Formula, Case, Functional, Remark, "EB(C 1s) (adsorbate-free surface E_vac = 0, calibrated to one experimental line) [eV]"
hydroxylated m-HfO2(-111) slab with 2.3 singly coordinated and 2.3 bridge-bonded OH groups per nm² of surface, "C atom (in C4H10O3P; bonded to 3 H and C) of reacted BuPO3H2 (split into C4H10O3P (on Hf) and H (on O)), coverage 0.76 per nm²", HSE06 ΔSCF on r²SCAN+rVV10 geometries, "its lab check passed, but had no case like this; other products may be lower", 290.40